Calculated properties

r2SCAN+rVV10 run on Hf(NMe2)4 adsorbed on 4H-SiC(0001), with one OH on each top Si atom, undissociated, 1.02 molecules/nm² (remark: an idealized termination; at best metastable, as a reacted form is lower in r2SCAN+rVV10) finished: length of the shortest adsorbate-to-surface Hf-O bond = 2.88 Å, O-H(surf)···N hydrogen bond length (shortest, H···N) = 1.66 Å, largest change in hafnium-nitrogen bond length on adsorption = 0.071 Å, largest change in carbon-nitrogen bond length on adsorption = 0.015 Å
B2GP-PLYP-D3(BJ)//ωB97X-D3(BJ) run on gaseous ScF2⁻, singlet, anion of: scandium difluoride finished: electronic energy of the triplet state with respect to the singlet state = 0.65 eV
RPA@PBEsol//r2SCAN+rVV10 run on adsorbed AlCl3 on β-Si3N4(0001) terminated with 6.0 F plus 6.0 NH per nm², undissociated, 0.67 molecules/nm² (remark: not checked against measurements; counts from the monomer, though the vapour can be largely dimers) finished: adsorption energy, defined as E(adsorbate/surface) − E(surface) − E(free adsorbate) = -0.87 eV
ωB97M-V/SMD//B3LYP-D4 with no outer waters run on aqueous [Mn(HO2)2(H2O)4] complex, octahedral, sextet, ligand bound by 2 O, protonated at O ×2; ligand, in any protonation state: peroxide finished: highest occupied molecular orbital (HOMO) energy = -8.226 eV, LUMO energy (may be a diffuse state) = 0.622 eV, gas-to-solution transfer energy (continuum solvent model) = -186.2 kJ/mol, electric dipole moment = 11.96 D
rev-vdW-DF2//r2SCAN+rVV10 run on otherwise clean silicon (001)-2×1 surface with one phosphorus atom just beneath the site, reaction BH2* → BH* + H* (decomposition of an adsorbed fragment; the group's H moves to a surface Si atom that is three or more bonds from its site, and its B atom bonds to a surface Si atom that is two bonds from its site) at the two atoms of one dimer (Si-BH2 and Si-H), 2.36 nm² surface cell (remark: r2SCAN+rVV10 missed its lab check on barriers; its electronic state is in doubt; the surface rearranged as it relaxed) finished: activation energy barrier (Ea) = 1.16 eV, reverse barrier = 1.04 eV
r2SCAN+rVV10 run on O-covered TiN(111) (1 ML O in the sites the next N layer would occupy), 1/3 of the O carrying H, MoO2Cl2 adsorbed on a full inhibitor layer of trimethoxy(propyl)silane (bound by Si(nPr)(OMe)3 + H* → SiC5H13O2* + CH4O; 1.8 per nm²), 1.62 nm² supercell (remark: not checked against measurements; the adsorbed precursor is ionized, so this holds only at about one per cell) finished: energy change on adsorption of the intact molecule (negative if bound) = -0.92 eV
r2SCAN on HSE06 geometries run on elemental silicon (Si), Sb-C pair (Sb(Si)–C(i)), charge 0, spin 1/2, about Cs symmetry, nucleus: Sb with 4 Si at 2.57 to 2.67 Å, part of the defect, 3.29 Å from the atom with the most spin (remark: the isotropic part lacks core polarization; in a test radical the isotropic part was over 25% off the all-electron value) finished: isotropic ¹²¹Sb hyperfine coupling constant = 539 MHz, b(¹²¹Sb) (hyperfine convention A∥ = a + 2b) = -31.3 MHz
LDA run on polar Pca2₁ Hf0.5Zr0.5O2 with cation-site fractions of 6.25% Al and 3.12% W, fully relaxed, one Zr15Hf14Al2WO64 special quasirandom structure (SQS), single-domain, x_1 along the long axis and x_3 along P, with P referenced to fluorite (remark: not checked against measurements) finished: stiffness coefficient C44 = 85 GPa, stiffness coefficient C55 = 85 GPa, stiffness coefficient C66 = 122 GPa
PBE0-D3(BJ)//ωB97X-D3(BJ) run on reaction WCl5(g) + SiH4(g) → W(SiH3)Cl4(g) + HCl(g) (remark: not checked against measurements; strong spin-orbit coupling is left out) finished: doublet TS enthalpy relative to isolated reactants (T = 298 K) = 89.6 kJ/mol
r2SCAN run on Dy-doped monoclinic ZrO2 (P21/c) with Dy on 18.8% of cation sites and charge-compensating vacancies on 4.69% of O sites, fully relaxed, single Zr26Dy6O61 SQS (remark: not checked against measurements; the polar phase is strongly distorted; a more distorted form of the stress-free polar phase is lower) finished: relative energy (polar Pca2_1 phase = 0) = -23.5 meV per formula unit
scalar-relativistic r2SCAN run on an isolated pair of neutral Be and Pb atoms, lowest electronic state found finished: highest occupied molecular orbital (HOMO) energy at r = 0.15 Å = -7.32 eV, highest occupied molecular orbital (HOMO) energy at r = 0.2 Å = -7.28 eV, highest occupied molecular orbital (HOMO) energy at r = 0.25 Å = -7.19 eV, highest occupied molecular orbital (HOMO) energy at r = 0.3 Å = -6.91 eV, highest occupied molecular orbital (HOMO) energy at r = 0.35 Å = -6.65 eV, highest occupied molecular orbital (HOMO) energy at r = 0.4 Å = -6.52 eV
HSE06 on r2SCAN geometries run on amorphous In-Ga-Zn-O (In:Ga:Zn = 1:4:1), Ga atom (neighbours O at 1.85, 1.85, 1.88 and 1.88 Å; nearest metal Ga at 3.02 Å; 2.41 Å from the defect) at an O vacancy holding two H (charge +1; as two H on metals; the missing O was bonded to 3 Ga and 1 Zn; nearest metals Ga at 1.8 Å, Ga at 2.0 Å, Ga at 2.4 Å, Zn at 2.5 Å and Ga at 3.5 Å) (remark: a learned potential made the glass; the structure isn't a minimum in HSE06; this form is never the stable one in HSE06) finished: s-projected atomic spin population (PAW sphere) = -0.001 electrons, l = 1 projected spin population in the atom's PAW augmentation sphere = -0.002 electrons, d contribution to the atomic spin moment inside the PAW sphere = -0.001 electrons